First-principles data

Calculations on a neutral B vacancy defect (Vac_B) in GaAlBN3 (Cc, #9) (vs. pure elements, 36 atoms/cell) with r2SCAN (remark: doubtful: the cell, or its vacuum, may be too small for this result) yield a defect formation enthalpy ΔH_f of 7.7 eV.
With PBEsol, we obtain for Ni substituting for Au (site 3 of 3) in Ca2Au4Zn3Ga (C222) (1 in 12) a density of states within about 0.4 eV of the Fermi energy of 0.439 states/eV per atom.